Crystal; Symmetry; System; Functional; Remark; Result
molybdenum phosphide (MoP); P-6m2; Re dissolved, chemical potentials bounded by the elemental phases or spontaneous vacancy formation, competing compounds not considered; optB86b-vdW on r2SCAN geometries; the same calculation in r2SCAN missed its lab check; "equilibrium activation energy Q for diffusion via Mo vacancies in the Mo-rich limit, measured from its lowest-energy site 6.07 eV; activation energy for Mo-vacancy-mediated diffusion at equilibrium under P-rich conditions, referenced to the most stable site 4.69 eV"
molybdenum monocarbide (MoC); P-6m2; W dissolved, chemical potentials bounded by the elemental phases or spontaneous vacancy formation, competing compounds not considered; optB86b-vdW on r2SCAN geometries; the same calculation in r2SCAN missed its lab check; "equilibrium activation energy Q for diffusion via Mo vacancies in the Mo-rich limit, measured from its lowest-energy site 9.51 eV; activation energy for Mo-vacancy-mediated diffusion at equilibrium under C-rich conditions, referenced to the most stable site 9.06 eV"
dimolybdenum carbide (Mo2C); Pbcn; Ga dissolved, chemical potentials bounded by the elemental phases or spontaneous vacancy formation, competing compounds not considered; RPBE on r2SCAN geometries; the same calculation in r2SCAN missed its lab check; "equilibrium activation energy Q for diffusion via Mo vacancies in the Mo-rich limit, measured from its lowest-energy site 4.91 eV; activation energy for Mo-vacancy-mediated diffusion at equilibrium under C-rich conditions, referenced to the most stable site 4.63 eV"
Al1 Mo3; Pm-3n; La dissolved, chemical potentials bounded by the elemental phases or spontaneous vacancy formation, competing compounds not considered; r²SCAN; this method missed its lab check; "equilibrium activation energy Q for diffusion via Mo vacancies in the Mo-rich limit, measured from its lowest-energy site 5.68 eV; activation energy for Mo-vacancy-mediated diffusion at equilibrium under Al-rich conditions, referenced to the most stable site 5.34 eV"
MoN; Pnma; dissolved Cd, rich limits set by the pure elements or spontaneous vacancies, ignoring other compounds; optB86b-vdW on r2SCAN geometries; "the same calculation in r2SCAN missed its lab check; the perfect host can distort, which makes this less sure; this route is in doubt"; "equilibrium activation energy Q for diffusion via Mo vacancies in the Mo-rich limit, measured from its lowest-energy site 3.68 eV; activation energy for Mo-vacancy-mediated diffusion at equilibrium under N-rich conditions, referenced to the most stable site 2.61 eV"